Computed values

YScGaN3 in P3m1, on the lattice of YScInN3 by PW91 → effective mass of electrons 0.42 m0
cubic NbVAg2O6 in Fm-3m, cubic, at the lattice parameters of Na2VNbO6 by PBEsol → effective mass of electrons 0.27 m0
Hf3SiO8 in C2/m by PBE → effective mass of electrons 0.68 m0
rhombohedral AlIn2ScO6 in R3, rhombohedral, at the lattice parameters of ScGa2AlO6 by PBE → effective mass of electrons 0.39 m0
cubic CaZrO3 in Pm-3m by PW91 → effective mass of electrons 0.52 m0
BaCaHf2O6 in P4/mmm by SCAN → effective mass of electrons 0.49 m0
rhombohedral Hf3Si3N8 in R3, rhombohedral, under uniaxial strain of +2.25% in the [0001] direction, other dimensions fixed by PBE (remark: doubtful) → effective mass of electrons 0.90 m0
trigonal WSSe in P3m1, trigonal, +2.4% biaxial strain parallel to (0001), zero out-of-plane strain by GFN1-xTB (tight binding) → effective mass of electrons 0.62 m0
hexagonal YLaH6O6 in P-6, hexagonal, (0001) biaxial strain, ε = +1.2% by MS2 → effective mass of electrons 0.58 m0
Ga4Cl7 in R-3m by r2SCAN → effective mass of electrons 0.77 m0
BaSr2Hf3O9 in P-3m1 by PBEsol → effective mass of electrons 0.46 m0
monoclinic SnSi2O6 in C2, monoclinic, at p = 4 GPa by AM05 → effective mass of electrons 0.62 m0
trigonal LiNaS2 in P-3m1, trigonal by PBEsol+D3(BJ) → effective mass of electrons 0.52 m0
monoclinic Zn7GeO8 in Cm, monoclinic by LDA (remark: doubtful: the gap is so narrow that the bands may be inverted) → effective mass of electrons 0.16 m0
rhombohedral Pb2F3Cl in R3m, rhombohedral by PBEsol → effective mass of electrons 0.81 m0
rhombohedral BiCuF4 in R-3m, rhombohedral, at p = 5 GPa by r2SCAN → effective mass of electrons 1.09 m0